[optB86b-vdW] bilayer of α-In2Se3-type Al2Se3 (fourfold side down) midway between AbBcA BcCaB and AbBcA CaAbC stacking, site order: bottom to top, uppercase = anion (remark: not checked against measurements; rough, as the gap is nearly or fully closed; sensitive to the choice of valence shells): ΔE vs. AbBcA BcCaB stacking = 17.89 meV per unit cell, vertical distance between the nearest atomic planes of adjacent layers = 3.373 angstrom